Simulation summary

rev-vdW-DF2 run on GeIn2Te4 (space group R3m), Br substituting for Te (next to 3 Ge and 3 In), 6.25% Br (remark: doubtful: the average over energy may be far from the value at the Fermi level itself, and can even change the other way) finished: density of states within about 0.4 eV of the Fermi level = 0.294 states/eV per atom
optB86b-vdW run on Ti3Cu2Al2 (space group I4mm) finished: density of states within about 0.4 eV of the Fermi level = 0.711 states/eV per atom
r2SCAN meta-GGA run on TaNbC2 (space group P4/mmm) finished: density of states within about 0.4 eV of the Fermi level = 0.327 states/eV per atom
WC run on K2Ag8Te3Se3 (space group Pmm2), La replacing K (19-fold site), 1 in 4 finished: density of states within about 0.4 eV of the Fermi level = 0.222 states/eV per atom
GGA-PBEsol run on Au5Sb (space group R32), neutral vacant Au site (next to 10 Au and 2 Sb), 24-atom cell finished: density of states within about 0.4 eV of the Fermi level = 0.323 states/eV per atom
DFT-LDA run on NiAgCu2 (space group P21/m), Li substituting for Cu (next to 9 Cu and 3 Ni), 25% Li finished: density of states within about 0.4 eV of the Fermi level = 0.558 states/eV per atom
revTPSS run on L12 yttrium trialuminide finished: density of states within about 0.4 eV of the Fermi level = 0.311 states/eV per atom
GGA-PBE run on MgTiCu2 (space group P4/mmm) finished: density of states within about 0.4 eV of the Fermi level = 0.702 states/eV per atom, spin polarisation near the Fermi level = 12.29 %, shear modulus (Hill average) = 38.33 GPa, Young's modulus (Hill average) = 100.5 GPa, elastic constant C11 = 109.1 GPa, elastic constant C12 = 79.84 GPa
DFT-LDA run on rutile CrO2 (space group P42/mnm) finished: density of states within about 0.4 eV of the Fermi level = 0.403 states/eV per atom, spin polarisation near the Fermi level = 76.07 %, largest spin moment on one atom = 1.815 μB
PW91 run on 3C-elemental silver finished: density of states within about 0.4 eV of the Fermi level = 0.276 states/eV per atom, Drude plasma energy (mean over directions) = 9.259 eV, resistivity times mean free path, ρλ (mean over directions) = 8.313 10⁻¹⁶ Ω m² [measured: plasma energy 9.1 eV (Drude model parameter)]
GGA-PBE run on Sn7Si (space group P-43m), C substituting for Si, 1 in 4 finished: density of states within about 0.4 eV of the Fermi level = 0.120 states/eV per atom
DFT-LDA run on NbMoS3Se (space group P3m1) finished: density of states within about 0.4 eV of the Fermi level = 0.364 states/eV per atom
GGA-PBEsol run on In3P2As (space group I4/mmm), Al replacing In (next to 1 As and 5 P), 1 in 15 finished: density of states within about 0.4 eV of the Fermi level = 0.462 states/eV per atom
GGA-PBE run on WNb3 (space group Pmmm), under -0.8% of biaxial strain in the (100) plane ({110} on the underlying cubic axes) finished: density of states within about 0.4 eV of the Fermi level = 1.021 states/eV per atom
r²SCAN+D3(BJ)-ATM run on Ta2F (space group Fmmm) finished: density of states within about 0.4 eV of the Fermi level = 0.612 states/eV per atom
GGA-PBEsol run on NbHfV2O8 (space group C222) finished: density of states within about 0.4 eV of the Fermi level = 0.464 states/eV per atom, spin polarisation near the Fermi level = 95.80 %, largest spin moment on one atom = 1.417 μB
r2SCAN meta-GGA run on GeSi9C4 (space group Cm), neutral interstitial Si, 42-atom cell finished: density of states within about 0.4 eV of the Fermi level = 0.111 states/eV per atom
r2SCAN meta-GGA run on beta-tin silicon, neutral interstitial H atom, 32-atom cell (remark: doubtful: the k-mesh, or the interpolation on it, may be too coarse) finished: density of states within about 0.4 eV of the Fermi level = 0.367 states/eV per atom
r2SCAN meta-GGA run on NbWIr2O8 (space group Cmmm), neutral vacant O site (next to 2 Ir and 1 Nb), 24-atom cell finished: density of states within about 0.4 eV of the Fermi level = 0.276 states/eV per atom
r2SCAN meta-GGA run on W2MoGe2Si4 (space group Imm2), Bi replacing Si (next to 4 Ge, 1 Mo, 1 Si and 4 W), 1 in 12 finished: density of states within about 0.4 eV of the Fermi level = 0.168 states/eV per atom
vdW-DF-cx run on Ta2WMo2C5 (space group P3m1), Bi replacing W, 1 in 4 finished: density of states within about 0.4 eV of the Fermi level = 0.400 states/eV per atom
PBE+D3(BJ) run on ZrTiSe4 (space group P2/m), neutral Zr on the Ti site, 24-atom cell finished: density of states within about 0.4 eV of the Fermi level = 0.238 states/eV per atom
DFT-LDA run on Co3PdSi4 (space group R3) (remark: doubtful: the average over energy may be far from the value at the Fermi level itself, and can even change the other way) finished: density of states within about 0.4 eV of the Fermi level = 0.349 states/eV per atom
PBE+D3(BJ) run on AuCuSn2 (space group P-6m2) (remark: doubtful) finished: density of states within about 0.4 eV of the Fermi level = 0.311 states/eV per atom
RPBE run on Zr2TiPdSi4 (space group Pm), Ga replacing Si (site 2 of 4), 12.5% Ga finished: density of states within about 0.4 eV of the Fermi level = 0.550 states/eV per atom
GGA-PBEsol run on Pt3Au (space group Pm-3m) finished: density of states within about 0.4 eV of the Fermi level = 1.113 states/eV per atom
r2SCAN meta-GGA run on Mo3Ir (space group P42/mmc), W substituting for Mo (site 2 of 2), under -1.2% of biaxial strain in the (001) plane, 1 in 24 (remark: doubtful: the cells may differ in a second way, such as a distortion that only some of them made, so their differences needn't come from the stated change) finished: density of states within about 0.4 eV of the Fermi level = 0.987 states/eV per atom
PBE+rVV10L run on Mo4CoPtNi2 (space group P4/mmm) finished: density of states within about 0.4 eV of the Fermi level = 0.871 states/eV per atom, spin polarisation near the Fermi level = 7.80 %, largest spin moment on one atom = 0.885 μB
DFT-LDA run on NbWSe4 (space group P-6m2), Ga replacing W, 1 in 4 finished: density of states within about 0.4 eV of the Fermi level = 0.647 states/eV per atom
GGA-PBEsol run on TaMoN2 (space group P-6m2), neutral vacant Mo site, 36-atom cell finished: density of states within about 0.4 eV of the Fermi level = 0.208 states/eV per atom
GGA-PBEsol run on Zr2CN (space group R-3m) finished: density of states within about 0.4 eV of the Fermi level = 0.254 states/eV per atom
r2SCAN meta-GGA run on calcite-type ferrous carbonate, B replacing C, 12.5% B finished: density of states within about 0.4 eV of the Fermi level = 0.313 states/eV per atom, spin polarisation near the Fermi level = -100 %, net spin moment of the cell = 33 μB, largest spin moment on one atom = 3.796 μB